Calculated properties

Compound	Case	Method	Remark	Result
beta-SiC	complex of an Al atom occupying a Si lattice site and a B atom occupying a C lattice site, in its lowest form at each charge	DD-r2SCAN	not checked against measurements	(0/-) thermodynamic transition level above the valence band edge 1.07 eV; pressure coefficient of the energy separation from the VBM up to the (0/-1) level 1 meV/GPa; rate of change with pressure of E$_C$ − E$_T$ for the (0/-1) level -3 meV/GPa
ferroelectric orthorhombic HfO$_2$	Sr atom occupying a Hf lattice site, net spin 1 μB at charge +1 and 0 μB at charge 0	DD-r2SCAN	the same atoms are lower as another defect	(+/0) thermodynamic transition level above the valence band edge 1.13 eV; (+/0) thermodynamic transition level below the conduction band edge 5.75 eV